| Formula | Space group | Case | Theory | Remark | Result |
|---|---|---|---|---|---|
| tetragonal MgNb₂O₆ | #113 | +2.25% strain applied along the [110] axis | GGA-PBE | - | ΔE vs. the undeformed cell 5.586 meV atom⁻¹; σ_uniaxial (tensile > 0) 6.967 GPa |
| orthorhombic Co₂NiCu₂ | #44 | -0.5% (010) biaxial strain | MACE-MPA-0 (machine-learned potential) | - | ΔE vs. the undeformed cell 0.426 meV atom⁻¹; average in-plane normal stress (+ tensile, − compressive) -1.226 GPa |
| trigonal ordered GaP₀.₅As₀.₅ | #156 | under +1.5% shear between [112̄0] and [11̄00] | PET-OMat-S+D3(BJ) (machine-learned potential) | - | ΔE vs. the undeformed cell 0.604 meV atom⁻¹; tangential stress 0.621 GPa |
| Ti2PdZn | P4/mmm | +2% biaxial strain in the (001) plane | GGA-PBEsol | doubtful | ΔE vs. the undeformed cell 2.829 meV atom⁻¹ |